DFT results

| Crystal | Space group | System | Method | Theoretical minimum direct band gap [eV] |
|---|---|---|---|---|
| CaZrO2I2 | P4mm | at 1 GPa | HSE06@PBE | 3.626 |
| Ba2AlVO6 | No. 25 | constrained to the Ba2FeVO6 lattice | HSE06 hybrid DFT | 2.317 |